Cs2Pt3Se4 (Fmmm)
functional: r2SCAN
static dielectric constant: 9.3

thallium(I) arsenate (No. 173)
functional: r2SCAN
static dielectric constant: 12.1

Ag2Al2SSe3 (No. 5), +2.4% uniaxial strain along [100]
functional: PBEsol
remark: doubtful
static dielectric constant: 9.4

CdZnSSe (No. 115), on the lattice of MgZnSSe
functional: N12
static dielectric constant: 9.2